DFT results

We ran r2SCAN on r2SCAN+rVV10 geometries on a slab model of the orthorhombic Pca21 Hf0.5Zr0.5O2 (101) surface (free-standing, 8 cation layers) (polar axis along c, alternating Hf and Zr planes, 1 NH3 adsorbed per 37 Å² surface cell on each side) (remark: not checked against measurements; includes the effect of the field from its faces' net charge; it may have no barrier to the lower form; only metastable) and found that its surface excess energy per unit area relative to the parent crystal and gaseous NH3 at 0 K, averaged over both sides is 1.247 J m-2 and its E_form from bulk monoclinic P21/c and free molecular NH3 at 0 K is 412.6 meV per cation.
When a slab model of the orthorhombic Pca21 HfO2 (001) surface (free-standing, 6 cation layers) (polar direction [001], H2O taken up on top and bottom (1 each per 26 Å² cell), faces identified by the polarization of the freshly cut slab) is calculated with r2SCAN on r2SCAN+rVV10 geometries (remark: not checked against measurements; the film left that phase as it relaxed, and what it became depends on the search), the surface excess energy per unit area relative to the parent crystal and gaseous H2O at 0 K, averaged over both sides is 0.477 J m-2 and the E_form from bulk monoclinic P21/c and free molecular H2O at 0 K is 191.7 meV per cation.
We ran HSE06 on r2SCAN+rVV10 geometries on a slab model of the orthorhombic Pca21 ZrO2 (001) surface (free-standing, 6 cation layers) (polarization axis c, -1.5% applied biaxial strain, adsorbate-free, faces identified by their as-cleaved polarity) (remark: not checked against measurements; the film left that phase as it relaxed, and what it became depends on the search) and found that its (E_slab − N·E_bulk)/(2A), with E_bulk at the same strain as the slab is 1.220 J m-2 and its relative energy (unstrained monoclinic P21/c bulk taken as zero) is 409.9 meV per cation.
When free-standing GeO2(100) (α-PbO2-type parent phase, Pbcn, No. 60, thickness of 2 cation layers) (indexed with a = 4.3 Å, b = 5.3 Å, c = 4.8 Å, no adsorbates) is calculated with LDA on r2SCAN+rVV10 geometries (remark: not checked against measurements; the film left that phase as it relaxed, and what it became depends on the search), the surface excess energy per unit area relative to the parent crystal, averaged over both sides is 1.706 J m-2, the E − E_bulk(rutile, P42/mnm) is 1444.4 meV per cation and the magnitude of the vacuum-level step across the film is 0.00 eV.